Computed values

Within transition-state theory on CCSD(T)//PBE0-D3(BJ), the gas-phase reaction Ta(NtBu)(NMe2)3 + H2 → Ta(NtBu)H(NMe2)2 + HNMe2 (remark: not checked against measurements) is found to have a common logarithm of the pseudo-unimolecular rate constant in s⁻¹ at 200 °C with the co-reactant at 100 Pa of -7.8, a common logarithm of the pseudo-unimolecular rate constant in s⁻¹ at 300 °C with the co-reactant at 100 Pa of -5.7 and a common logarithm of the pseudo-unimolecular rate constant in s⁻¹ at 400 °C with the co-reactant at 100 Pa of -4.3.

Within transition-state theory on ωB97M-V//PBE0-D3(BJ), the gas-phase reaction Ge(OtBu)4 + NH3 → Ge(NH2)(OtBu)3 + tBuOH (remark: not checked against measurements; the barrier from the reactants' complex may be much higher) is found to have a common logarithm of the pseudo-unimolecular rate constant in s⁻¹ at 200 °C with the co-reactant at 100 Pa of -10.4, a common logarithm of the pseudo-unimolecular rate constant in s⁻¹ at 300 °C with the co-reactant at 100 Pa of -8.1 and a common logarithm of the pseudo-unimolecular rate constant in s⁻¹ at 400 °C with the co-reactant at 100 Pa of -6.5.